First-principles data

With DFT-r2SCAN, we obtain for InGaZnO4 (R3m) with Y on 11.1% of the In sites (1.4×10²¹ cm⁻³) (crystal with Ga and Zn in separate layers, periodic array of neutral dopants, at the undoped r2SCAN lattice, no spin-orbit coupling) (remark: not checked against measurements) a v_doped/v_undoped (conduction band velocity, supercell folding corrected, at the filling level for one electron per dopant) of 1, a spectral weight retained by the unfolded CB at the energy that one electron per dopant would fill it to of 96 %, an Y-derived fraction of the conduction band (CB) at the nominal Fermi level for one electron per impurity of 0.7 % and a host CB weight on the substitution site before doping (at EF for one electron per dopant) of 3.0 %. With LAK on r²SCAN geometries, we obtain for the F-43m CdTe host with iodine incorporated at 6.25% of the tellurium lattice positions (9.0×10²⁰ cm⁻³) (periodically repeated neutral impurity, at the pure host's r2SCAN+rVV10 lattice constants, SOC not included) (remark: not checked against measurements) a carrier group velocity at the Fermi surface divided by that of the pristine host band, corrected for the array's zone folding of 0.98, a spectral weight of the unfolded band at the Fermi surface of 96 %, an I contribution to the band at the Fermi level of 2.9 % and a wavefunction weight of the undoped band on the replaced atom at kF of 2.8 %. Calculations on Zn-doped InAlP2 (P-4m2, 1.4×10²¹ cm⁻³, 12.5% of Al sites substituted) (chemically ordered alloy, periodic neutral impurities, r2SCAN lattice of the undoped host, spin-orbit coupling neglected) with HSE06 on r²SCAN geometries (remark: not checked against measurements) yield a carrier group velocity at the Fermi surface divided by that of the pristine host band, corrected for the array's zone folding of 1.04, a spectral weight of the unfolded band at the Fermi surface of 78 %, a Zn contribution to the band at the Fermi level of 3.7 % and a wavefunction weight of the undoped band on the replaced atom at kF of 0.7 %. Calculations on bulk BP (F-43m) in which Ge substitutes for 6.25% of the B (N_Ge = 2.7×10²¹ cm⁻³) (periodic dopants in the neutral charge state, lattice vectors of the r2SCAN-relaxed undoped host, spin-orbit effects omitted) with DFT-r2SCAN (remark: not checked against measurements) yield a carrier group velocity at the Fermi surface divided by that of the pristine host band, corrected for the array's zone folding of 1.01, a spectral weight of the unfolded band at the Fermi surface of 89 %, a Ge contribution to the band at the Fermi level of 8.1 % and a wavefunction weight of the undoped band on the replaced atom at kF of 2.3 %. Calculations on C-doped 2H-WS2 (P63/mmc) with 2.08% of S sites substituted (7.7×10²⁰ cm⁻³) (ordered uncharged dopants in a bulk layered crystal, r2SCAN+rVV10-optimized lattice of the undoped material, spin-orbit effects ignored) with TASK on r²SCAN+rVV10 geometries (remark: not checked against measurements) yield a doped-to-pristine valence band velocity ratio with band folding removed, at the level reached by one hole per dopant of 0.73, a spectral weight retained by the unfolded valence band at the level one hole per dopant would reach of 77 %, a carbon share of the valence band at the level one hole per dopant would reach of 2.4 % and a fraction of undoped valence-band states on the atom that the dopant replaces, at EF for one hole per dopant of 0.7 %. With LAK on r²SCAN geometries, we obtain for C-doped GaAlAs2 (P-4m2, 1.4×10²¹ cm⁻³, 12.5% of Al sites substituted) (chemically ordered alloy, periodic neutral impurities, r2SCAN lattice of the undoped host, spin-orbit coupling neglected) (remark: not checked against measurements) a v_doped/v_undoped (conduction band velocity, supercell folding corrected, at the filling level for one electron per dopant) of 0.86, a spectral weight retained by the unfolded CB at the energy that one electron per dopant would fill it to of 63 %, a C-derived fraction of the conduction band (CB) at the nominal Fermi level for one electron per impurity of 9.4 % and a host CB weight on the substitution site before doping (at EF for one electron per dopant) of 1.4 %. Calculations on As-doped 2H-MoS2 (P63/mmc) with 1.56% of S sites substituted (5.8×10²⁰ cm⁻³) (ordered uncharged dopants in a bulk layered crystal, r2SCAN+rVV10-optimized lattice of the undoped material, spin-orbit effects ignored) with HSE06 on r²SCAN+rVV10 geometries (remark: not checked against measurements) yield a carrier group velocity at the Fermi surface divided by that of the pristine host band, corrected for the array's zone folding of 0.99, a spectral weight of the unfolded band at the Fermi surface of 87 %, an As contribution to the band at the Fermi level of 3.3 % and a wavefunction weight of the undoped band on the replaced atom at kF of 0.5 %. With DFT-r2SCAN, we obtain for Zn2SnO4 (P4122) with Ga on 12.5% of the Zn sites (3.1×10²¹ cm⁻³) (periodic array of neutral dopants, site beside 6 O, at the undoped r2SCAN lattice, site symmetry 2, no spin-orbit coupling) (remark: not checked against measurements; another form is close in energy, and other methods may prefer it) a carrier group velocity at the Fermi surface divided by that of the pristine host band, corrected for the array's zone folding of 0.99, a spectral weight of the unfolded band at the Fermi surface of 98 %, a Ga contribution to the band at the Fermi level of 3.1 % and a wavefunction weight of the undoped band on the replaced atom at kF of 1.9 %. Calculations on bulk BAs (F-43m) in which Te substitutes for 6.25% of the As (N_Te = 2.3×10²¹ cm⁻³) (periodic dopants in the neutral charge state, lattice vectors of the r2SCAN-relaxed undoped host, spin-orbit effects omitted) with LAK on r²SCAN geometries (remark: not checked against measurements) yield a carrier group velocity at the Fermi surface divided by that of the pristine host band, corrected for the array's zone folding of 0.99, a spectral weight of the unfolded band at the Fermi surface of 98 %, a Te contribution to the band at the Fermi level of 10 % and a wavefunction weight of the undoped band on the replaced atom at kF of 3.5 %. Calculations on zinc-doped Si3Ge (P-4m2) containing 7.5×10²⁰ cm⁻³ of substitutional Zn_Ge (6.25% of that sublattice) (chemically ordered alloy, periodic neutral impurities, r2SCAN lattice of the undoped host, spin-orbit coupling neglected) with TASK on r²SCAN geometries (remark: not checked against measurements; the band is ill-defined at some k-points) yield a carrier group velocity at the Fermi surface divided by that of the pristine host band, corrected for the array's zone folding of 0.93, a spectral weight of the unfolded band at the Fermi surface of 71 %, a Zn contribution to the band at the Fermi level of 9.6 % and a wavefunction weight of the undoped band on the replaced atom at kF of 2.2 %. With HSE06 on r²SCAN geometries, we obtain for Pb-doped Si3Ge (P-4m2, 1.5×10²¹ cm⁻³, 12.5% of Ge sites substituted) (chemically ordered alloy, periodic neutral impurities, r2SCAN lattice of the undoped host, spin-orbit coupling neglected) (remark: not checked against measurements) a v_doped/v_undoped (conduction band velocity, supercell folding corrected, at the filling level for one electron per dopant) of 1.02, a spectral weight retained by the unfolded CB at the energy that one electron per dopant would fill it to of 97 %, a Pb-derived fraction of the conduction band (CB) at the nominal Fermi level for one electron per impurity of 5.8 % and a host CB weight on the substitution site before doping (at EF for one electron per dopant) of 4.4 %. Calculations on N-doped 2H-WS2 (P63/mmc) with 1% of S sites substituted (3.7×10²⁰ cm⁻³) (ordered uncharged dopants in a bulk layered crystal, r2SCAN+rVV10-optimized lattice of the undoped material, spin-orbit effects ignored) with TASK on r²SCAN+rVV10 geometries (remark: not checked against measurements; the mass is rough, as the band is strongly mixed) yield a carrier group velocity at the Fermi surface divided by that of the pristine host band, corrected for the array's zone folding of 0.84.